{"formula": "Mo/Si-terminated A15 Mo3Si(100) with 15.7 O atoms per nm², deposited at random and annealed", "case": "mean of 2 samples, 95 Å² surface cell", "xc": "r²SCAN", "mean Mo-O nearest-neighbour distance for bonds between added atoms and the substrate [angstrom]": 2.09, "mean Si-O nearest-neighbour distance for bonds between added atoms and the substrate [angstrom]": 1.67}